DFT results

* ZnO [P63mc]: Boltzmann equation in the hybrid HSE06 share of the lattice thermal conductivity that is tunnelling between modes at 300 K by the Boltzmann equation in HSE06 0.84 %, ratio of the best direction's lattice thermal conductivity to the worst's at 300 K by the Boltzmann equation in HSE06 1.02, lattice thermal conductivity in its worst direction at 300 K by the Boltzmann equation in HSE06 42.00 W/(m K), mean width of the phonons, as a share of their frequency, at 300 K by the Boltzmann equation in HSE06 0.86 %, mean lattice thermal conductivity in HSE06 at 300 K 42.6 W/(m K); vs experiment: ZnO (wurtzite, P63mc): thermal conductivity 60 W/(m K) (300 K)